V_O with added S near the a-HfO2/a-In2O3 interface, z = 5.4 Å into amorphous HfO2, with z = 0 at interface 1 / HISS (remark: one site in one model; a nearby site is lower; a lower state of another sort isn't counted; a lower structure may be missing; the defect moves or rebonds away from this site; includes a wider rearrangement of the stack; an unsure charge correction; its depth differs with its charge; not checked against measurements) / passivation ΔE (exothermic negative) for atom exchange with orthorhombic S8, Fermi level at mid-gap in amorphous In2O3 -5.63 eV / H2S passivation energy with H2 as by-product, negative when exothermic, Fermi level mid-gap in amorphous In2O3 -5.13 eV